DD-RSH-CAM predicts that a platinum-on-barium substitution in tetragonal perovskite barium metatitanate (remark: the perfect host is probably unstable at 0 K) has a free-to-bound emission linewidth at room temperature (electron capture in charge state +1) of 0.73 eV. DD-RSH-CAM gives a cerium-on-strontium substitution in cubic strontium titanium trioxide (remark: not checked against measurements) a free-to-bound emission linewidth at room temperature (electron capture in charge state +2) of 0.74 eV. HSE06 gives a barium-on-boron substitution in Al7BN8 [Cm] (alloy with ordered site occupancies) (remark: not converged with the cell's size; not checked against measurements) a free-to-bound emission linewidth at room temperature (electron capture in charge state 0) of 0.64 eV. HSE06 gives Ta on Al's site in MgAl2O4 spinel [Fd-3m] a full width at half maximum of the emission band at room temperature for hole capture at charge +1 of 0.79 eV. HSE06 predicts that a titanium-on-zinc substitution in ordered ZnSe0.25S0.75 [P-43m] (alloy with ordered site occupancies) (remark: this method missed its lab check on levels) has a full width at half maximum of the emission band at room temperature for hole capture at charge 0 of 0.33 eV. HSE06 predicts that interstitial cobalt in ordered Mg0.5Zn0.5Se [P-4m2] (alloy with ordered site occupancies) (remark: a lower state may be missing; this method missed its lab check on levels) has a free-to-bound emission linewidth at room temperature (electron capture in charge state +2) of 0.35 eV. HSE06 gives a lithium-on-aluminum substitution in zincblende aluminum monophosphide [F-43m] (remark: a charge may not be stable) a free-to-bound emission linewidth at room temperature (electron capture in charge state -1) of 0.35 eV. DD-RSH-CAM predicts that a platinum-on-gallium substitution in zincblende gallium(III) antimonide [F-43m] (remark: an unsure finite-size correction) has a free-to-bound emission linewidth at room temperature (electron capture in charge state 0) of 0.21 eV. HSE06 predicts that Re on Hf's site in HfZrO4 [P21] (an ordered alloy) has a full width at half maximum of the emission band at room temperature for hole capture at charge 0 of 0.73 eV. DD-RSH-CAM predicts that a tin-on-zinc substitution in ordered Mg0.25Zn0.75Se [P-43m] (alloy with ordered site occupancies) has a full width at half maximum of the emission band at room temperature for hole capture at charge +1 of 0.42 eV. DD-RSH-CAM predicts that a copper-on-magnesium substitution in ordered Mg0.125Zn0.875Se [F-43m] (alloy with ordered site occupancies) (remark: this method missed its lab check on levels) has a free-to-bound emission linewidth at room temperature (electron capture in charge state 0) of 0.25 eV. HSE06 predicts that a cadmium-on-hafnium substitution in CdI2-type hafnium(IV) sulfide (remark: not converged with the cell's size; a charge may not be stable) has a free-to-bound emission linewidth at room temperature (electron capture in charge state -1) of 0.32 eV. DD-RSH-CAM predicts that an erbium-on-calcium substitution in fluorite calcium difluoride (remark: a lower state may be missing; this method missed its lab check on levels) has a full width at half maximum of the emission band at room temperature for hole capture at charge 0 of 0.84 eV. HSE06 predicts that a tungsten-on-indium substitution in ordered In0.25Al0.75As [P-43m] (alloy with ordered site occupancies) has a full width at half maximum of the emission band at room temperature for hole capture at charge 0 of 0.24 eV. DD-RSH-CAM gives interstitial Ta in GaAl3P4 [P-43m] (an ordered alloy) (remark: a lower state may be missing; this method missed its lab check on levels) a free-to-bound emission linewidth at room temperature (electron capture in charge state +2) of 0.24 eV. HSE06 predicts that a boron-on-tellurium substitution in ordered Mg0.75Cd0.25Te [P-43m] (alloy with ordered site occupancies) has a free-to-bound emission linewidth at room temperature (electron capture in charge state 0) of 0.36 eV. DD-RSH-CAM gives Er on Sn's site in Zn2SnO4 [P4122] (remark: a charge may not be stable; this method missed its lab check on levels) a free-to-bound emission linewidth at room temperature (electron capture in charge state 0) of 0.73 eV. DD-RSH-CAM gives Er on Al's site in α-AlF3 [R-3c] a free-to-bound emission linewidth at room temperature (electron capture in charge state +1) of 1.06 eV. DD-RSH-CAM predicts that a beryllium-on-lanthanum substitution in rhombohedral perovskite lanthanum aluminium oxide (remark: a charge may not be stable; this method missed its lab check on levels) has a free-to-bound emission linewidth at room temperature (electron capture in charge state 0) of 0.76 eV. DD-RSH-CAM gives a selenium-on-fluorine substitution in rutile magnesium difluoride (remark: this method missed its lab check on levels) a full width at half maximum of the emission band at room temperature for hole capture at charge -1 of 0.85 eV. HSE06 gives a ruthenium-on-zinc substitution in B4 zinc monoxide a full width at half maximum of the emission band at room temperature for hole capture at charge +1 of 0.68 eV. HSE06 gives a palladium-on-cadmium substitution in zincblende cadmium monosulfide a full width at half maximum of the emission band at room temperature for hole capture at charge -1 of 0.29 eV. DD-RSH-CAM predicts that a gold-on-molybdenum substitution in alpha-molybdic anhydride [Pnma] has a free-to-bound emission linewidth at room temperature (electron capture in charge state +1) of 0.67 eV. DD-RSH-CAM gives a titanium-on-antimony substitution in orthorhombic diantimony triselenide (Wyckoff position 4c, coordinated by 5 Se at an average distance of 2.84 Å) (remark: a lower state may be missing; this method missed its lab check on levels) a free-to-bound emission linewidth at room temperature (electron capture in charge state +1) of 0.33 eV.